Computed values

Task: estimate the PBEsol + Kubo-Greenwood result for sulfur atoms randomly occupying molybdenum lattice sites in molybdenum (Mo) (space group Im-3m) (12.0 per 100 lattice sites, atoms at rest, averaged over directions).
Answer: residual resistivity 82.8 μΩ cm and residual resistivity per defect concentration 6.9 μΩ cm per % of sites

Q: What does PBEsol + Kubo-Greenwood give for tantalum atoms randomly occupying iridium lattice sites in iridium (Ir) (space group Fm-3m) (12.0 per 100 lattice sites, atoms at rest, averaged over directions) (remark: spin-orbit coupling, which is left out, would probably raise it)?
A: The residual resistivity is 38.0 μΩ cm and the residual resistivity per defect concentration is 3.2 μΩ cm per % of sites.

Q: What does LDA + Kubo-Greenwood on PBEsol geometries give for silicon atoms randomly occupying aluminum lattice sites in nickel monoaluminide (NiAl) (space group Pm-3m) (11.8 per 100 lattice sites, or 24% of the Al sites, atoms at rest, averaged over directions)?
A: The residual resistivity is 7.6 μΩ cm and the residual resistivity per defect concentration is 0.64 μΩ cm per % of sites.

Task: estimate the LDA + Kubo-Greenwood on PBEsol geometries result for randomly placed Mg atoms on Ru sites in Ru (space group P63/mmc) (12.0 per 100 lattice sites, atoms at rest, averaged over directions).
Answer: residual resistivity 64.8 μΩ cm and residual resistivity per defect concentration 5.4 μΩ cm per % of sites

Q: What does LDA + Kubo-Greenwood on PBEsol geometries give for randomly placed Mo atoms on Al sites in Al (space group Fm-3m) (5.8 per 100 lattice sites, atoms at rest, averaged over directions)?
A: The residual resistivity is 45.1 μΩ cm and the residual resistivity per defect concentration is 7.8 μΩ cm per % of sites.

Task: estimate the PBEsol + Kubo-Greenwood result for germanium atoms randomly occupying aluminum lattice sites in copper dialuminide (CuAl₂) (space group I4/mcm) (11.9 per 100 lattice sites, or 18% of the Al sites, atoms at rest, averaged over directions).
Answer: residual resistivity 13.2 μΩ cm and residual resistivity per defect concentration 1.1 μΩ cm per % of sites

Task: estimate the r²SCAN + Kubo-Greenwood on PBEsol geometries result for titanium atoms randomly occupying zirconium lattice sites in zirconium nitride (ZrN) (space group Fm-3m) (12.0 per 100 lattice sites, or 24% of the Zr sites, atoms at rest, averaged over directions).
Answer: residual resistivity 4.9 μΩ cm and residual resistivity per defect concentration 0.41 μΩ cm per % of sites

Task: estimate the PBEsol + Kubo-Greenwood result for Ni lattice sites left vacant at random in trinickel aluminide (Ni₃Al) (space group Pm-3m) (12.0 per 100 lattice sites, or 16% of the Ni sites, begun with parallel moments, atoms at rest, averaged over directions, two spin channels in parallel) (remark: spin mixing could raise it; spin-orbit coupling, which is left out, would probably raise it; any ferromagnetism of this host is weak, and may not be real; a cell changed shape, which a film might not allow).
Answer: residual resistivity 68.5 μΩ cm and residual resistivity per defect concentration 5.7 μΩ cm per % of sites